When iridium on the silicon site (Ir_Si) in 3C-silicon carbide (space group F-43m) (spin-polarized, total moment 0 μB at charge state +1 and 1 μB at charge state 0) is calculated with HISS (remark: such values missed their lab check), the relaxation energy in charge state +1, from the equilibrium geometry of charge state 0 is 0.34 eV, the Huang–Rhys factor S for relaxation in charge state +1 from the geometry of charge state 0 is 4.7, the ħω_eff, charge state q = +1, along the +1/0 configuration coordinate is 64 meV, the relaxation energy in charge state 0, from the equilibrium geometry of charge state +1 is 0.33 eV, the Huang–Rhys factor S for relaxation in charge state 0 from the geometry of charge state +1 is 4.4 and the ħω_eff, charge state q = 0, along the +1/0 configuration coordinate is 66 meV.
We ran HISS on the yttrium-vacancy pair (Y_Zr–V_O) in ordered Hf0.5Zr0.5O2 (space group Pc) (O position, neighbour shell 1 Hf + 2 Zr averaging 2.11 Å, spin moment 1 μB at q = -2, 0 μB at q = -3) (remark: one charge is never the lowest (negative U); the pair isn't bound at some charges; such values missed their lab check) and found that its relaxation energy in charge state -2, from the equilibrium geometry of charge state -3 is 1.00 eV, its Huang–Rhys factor S for relaxation in charge state -2 from the geometry of charge state -3 is 40, its ħω_eff, charge state q = -2, along the -2/-3 configuration coordinate is 20 meV, its relaxation energy in charge state -3, from the equilibrium geometry of charge state -2 is 0.86 eV, its Huang–Rhys factor S for relaxation in charge state -3 from the geometry of charge state -2 is 31 and its ħω_eff, charge state q = -3, along the -2/-3 configuration coordinate is 21 meV.
When the hafnium-vacancy pair (Hf_Si–V_N) in beta-silicon nitride (space group P63/m) (N site surrounded by 3 Si atoms averaging 1.73 Å away, m_tot(q = +3) = 0 μB, m_tot(q = +2) = 1 μB, q = +2 not in its ground-state configuration) is calculated with DD-r2SCAN (remark: one charge is never the lowest (negative U); such values missed their lab check), the relaxation energy in charge state +3, from the equilibrium geometry of charge state +2 is 1.53 eV and the relaxation energy in charge state +2, from the equilibrium geometry of charge state +3 is 1.77 eV.
When the lanthanum-copper pair (La_Hf–Cu_i) in baddeleyite-type hafnium oxide (spin-polarized, total moment 1 μB at charge state +1 and 0 μB at charge state 0) is calculated with DD-r2SCAN (remark: such values missed their lab check), the relaxation energy in charge state +1, from the equilibrium geometry of charge state 0 is 1.87 eV and the relaxation energy in charge state 0, from the equilibrium geometry of charge state +1 is 1.48 eV.